Computed values

We ran GGA-PBE on Ni2Si4TaTi (P2/m, #10) and found that its ⟨d_NN⟩ (Ta site, 10-fold coordination) is 2.697 Å.
We ran r²SCAN on TaMo2GeSi5 (Cm) and found that its ⟨d_NN⟩ (Ta site, 10-fold coordination) is 2.660 Å.
When NbTa2Si6 (C2/m) is calculated with GGA-PBE, the ⟨d_NN⟩ (Ta site, 10-fold coordination) is 2.710 Å.
When HfTaSi4 (P2/c) is calculated with GGA-PBEsol, the ⟨d_NN⟩ (Ta site, 10-fold coordination) is 2.733 Å.